Simulation summary

[MS-PBEl] Mg4Zn4S7Se [Pm], neutral S vacancy (site 2 of 7), 32-atom cell, from the pure elements (remark: doubtful: it includes the strain energy of another functional's geometry): E_f = 3.77 eV
[DFT-r2SCAN] MgHgSe2 [C2/c]: directionally averaged hole effective mass (harmonic mean) = 0.575 mₑ
[DFT-PBEsol] Ba2LaNbO6 [C2/m], Lu-for-Ba substitution, site fraction 1/6: substitution energy E_sub = 0.89 eV
[rMS-RPBEl] Ca2Ag [P-62m] (remark: doubtful: it includes the strain energy of another functional's geometry): formation energy from the elements = -0.22 eV atom⁻¹
[vdW-DF3-opt1] BaZnGa [P6_3/mmc], neutral antisite Zn on the Ga sublattice, supercell size: 24 atoms: near-Fermi-level density of states (DOS, window half-width ≈ 0.4 eV) = 0.840 states/eV per atom
[DFT-PBEsol] YSc2GaN4 [R3m], neutral antisite Y on the Ga sublattice (site 2 of 2), 48-atom supercell, elemental reference states: E_f = -2.71 eV
[DFT-HSE06] WPO4F [C2/c], neutral F vacancy, 28-atom supercell, elemental reference states (remark: doubtful: it includes the strain energy of another functional's geometry): E_f = 1.50 eV
[DFT-HSE06] Y2Pt6P [C2/m]: bulk modulus B0 = 179 GPa
[GW (G0W0 from r2SCAN)] In3Ga3Al2P8 [Pm]: calculated widest band gap in the vicinity of the Fermi level = 2.000 eV, calculated energy separation between the highest filled and lowest empty states = 2.000 eV
[HISS] NiNb2S4Se2, Te-for-S substitution (next to 3 Nb) in a sheet, site fraction 1/12: near-Fermi-level density of states (DOS, window half-width ≈ 0.4 eV) = 0.111 states/eV per atom
[DFT-PBEsol] La2Ni3GaGe4 [P-4m2]: near-Fermi-level density of states (DOS, window half-width ≈ 0.4 eV) = 0.434 states/eV per atom
[PBEsol+D3] Ga8TeSe5S2 [P3m1], neutral antisite S on the Ga sublattice (site 7 of 8), 48-atom supercell, elemental reference states (remark: doubtful: it includes the strain energy of another functional's geometry): E_f = 2.19 eV
[SG4] A15 Nb3Si [Pm-3n], Cu substituting for Nb, 1 in 24 (remark: doubtful: it includes the strain energy of another functional's geometry): substitution energy E_sub = 0.60 eV
[DFT-HSE06] K2NaZnF6 [I4/m], Cd-for-Zn substitution, site fraction 1/4 (remark: doubtful: the cell isn't fully relaxed): near-Fermi-level density of states (DOS, window half-width ≈ 0.4 eV) = 0.448 states/eV per atom
[DFT-r2SCAN] Zr2O [P312], neutral O vacancy (site 3 of 5), 36-atom supercell, Zr-rich conditions: E_f = -0.70 eV
[DFT-PBEsol] Pt3NiCu4 [Amm2], neutral Pt vacancy (next to 5 Cu, 1 Ni and 6 Pt), supercell size: 32 atoms: near-Fermi-level density of states (DOS, window half-width ≈ 0.4 eV) = 0.968 states/eV per atom, electron spin polarization in an energy window around EF = -5.12 %, M_tot per cell = 0.726 μB, largest on-site spin moment = 0.224 μB
[DFT (LDA)] In8PAs7 [Amm2], Hg-for-In substitution (site 3 of 5), site fraction 1/16: calculated energy separation between the highest filled and lowest empty states = 0.000 eV
[DFT-r2SCAN] ScCo2Mg [Cmcm] (remark: doubtful: the cells may be in different spin or electronic states, so their differences needn't come from the stated change): near-Fermi-level density of states (DOS, window half-width ≈ 0.4 eV) = 0.766 states/eV per atom, shear modulus (VRH average) = 63.25 GPa, E_Hill = 160.6 GPa
[DFT-HSE06] ZnCd3Sn4As6Sb2 [P1] (remark: doubtful: it includes the strain energy of another functional's geometry): ΔE_mix vs. C2 Cd2Sn2As3Sb and C2 Zn2Sn2As3Sb = 5.768 meV atom⁻¹
[r2SCAN+D3(BJ)-ATM] Ta3WRu2(001) surface [Imma], slab thickness = 20.1 Å: near-Fermi-level density of states (DOS, window half-width ≈ 0.2 eV) = 0.591 states/eV per atom
[DFT-PBEsol] HfZrGe2As2 [P4mm], Sb-for-As substitution (5-fold site), site fraction 1/8: near-Fermi-level density of states (DOS, window half-width ≈ 0.4 eV) = 0.333 states/eV per atom
[DFT-PBEsol] RhPtAl2 [Cmmm], neutral Al vacancy, 32-atom supercell, elemental reference states: E_f = 1.94 eV
[r2SCAN+rVV10] InGa5N3As3 [P3m1], C-for-N substitution (site 1 of 3), site fraction 1/12: substitution energy E_sub = 1.36 eV
[DFT-HSE06] Sr4O2TeSe [Amm2]: cell volume per atom = 27.1 Å³ per atom